Computed values

ωB97M-V//r²SCAN+rVV10 predicts that (1,5-cyclooctadiene)(ethylcyclopentadienyl)iridium adsorbed on α-cristobalite SiO2(101) with 4.9 single silanols per nm² (associative (non-dissociative) adsorption at 0.61 nm⁻²) (remark: the same calculation in r2SCAN+rVV10 missed its lab check) has an adsorption energy (negative if bound) of -1.08 eV.